## HfSnGe2O8 in I-4, neutral H interstitial, 24-atom cell, from the pure elements
DFT-r2SCAN results
remark: doubtful: it includes the strain energy of another functional's geometry
formation enthalpy: 1.74 eV

## IrCo3 in No. 187, neutral vacancy on the cobalt sublattice (next to 9 Co and 3 Ir), supercell of 36 atoms, under cobalt-rich conditions
MACE-MPA-0 (machine-learned potential) results
formation enthalpy: 1.72 eV

## Hg3ZnSe2Te2 in P1, neutral Te-on-Zn antisite, 32-atom cell, from the pure elements
DFT-r2SCAN results
formation enthalpy: 2.25 eV

## zinc-blende indium phosphide, neutral vacancy on the phosphorus sublattice, supercell of 32 atoms, under phosphorus-rich conditions
PET-OMat-S (machine-learned potential) results
formation enthalpy: 2.17 eV